Simulation summary

At the optPBE-vdW level, a B$_4$P$_3$As(11-20) slab (space group #156) (8.1 Å slab) shows an EA of 4.67 eV.
According to r2SCAN+rVV10+SOC, a sheet of PbLa$_2$I$_2$ (space group #166) (1 ML) has an EA of 4.02 eV.
According to DFT (r2SCAN), the (11-20) surface of InAlSb2 (space group R3m) (4.5 Å film) has an EA of 3.70 eV.
According to sX-LDA, a SnCa$_2$S$_4$(100) slab (space group #55) (17.6 Å slab) has an EA of 4.96 eV.
According to GAM, a sheet of PtHfSe$_2$Te$_2$ (remark: doubtful) has an EA of 4.49 eV.
According to DFT (PBEsol), the (100) surface of AgZn2GaO4 (space group I-42m) (9.6 Å film) has an EA of 6.18 eV.
According to DFT (PBEsol), a NaGeP(11-20) slab (space group #186) (5.4 Å slab) has an EA of 3.00 eV.
According to BEEF-vdW, a Zn$_2$MgS$_2$Se(100) slab (space group #44) (3.9 Å slab) has an EA of 3.63 eV.